Computed values

* GaCo2Ir2Cr2Si (P-4m2): r2SCAN meta-GGA density of states within about 0.2 eV of the Fermi level 0.419 states/eV per atom, spin polarisation near the Fermi level 93.25 %, shear modulus (Hill average) 89.48 GPa, Young's modulus (Hill average) 238.0 GPa, elastic constant C11 396.2 GPa, elastic constant C12 106.5 GPa
* C4H12I4N2 (P-1), 9 GPa: evGW@r2SCAN calculated band gap 3.40 eV
* CdCr2SnO6 (cadmium chromium tin oxide) (R3): DFT (PBEsol) electron effective mass 0.45 electron masses
* ordered MgTiIrIn0.5Al0.5 (P-4m2): r2SCAN meta-GGA onset of strong absorption (10 per μm) 1.502 eV, reflectance at 589 nm 58.35 %, refractive index at 589 nm 5.535, extinction coefficient at 589 nm 3.232, refractive index at 193 nm 1.545, extinction coefficient at 193 nm 2.157